[r2SCAN] orthorhombic perovskite SrRhO3, (011) facet: surface energy = 1.29 J/m2
[isotropic Eliashberg theory in r2SCAN] MoGe [#198], spin-orbit: if heavy: superconducting temperature by isotropic Eliashberg theory = 9.6 K
[r2SCAN+rVV10] OsTeSe [#198]: net moment = 0.00 μB/atom
[r2SCAN] ZnGa5Ge2N8 [#111]: bulk modulus = 174 GPa